First-principles data

r2SCAN+rVV10 predicts that Cu1 Hg1 O2 [C2/m, No. 12] has a formation energy of -0.6 eV per atom.
r²SCAN gives Al2 Co2 Fe1 Ti1 [P-3m1, No. 164] a formation energy of -0.5 eV per atom.
r2SCAN+U predicts that Na2Mn4Cl11 [C2/m] has a formation energy of -1.6 eV per atom.
r²SCAN predicts that Ag3 N1 O3 Se1 [R3c, No. 161] has a formation energy of -0.1 eV per atom.